Simulation summary

revTPSS gives Ta3Nb2W intermetallic [Cmmm] (remark: doubtful: it includes the strain energy of another functional's geometry) a mixing enthalpy with respect to Cmmm Nb5W and Cmmm Ta5W of -7.578 meV/atom.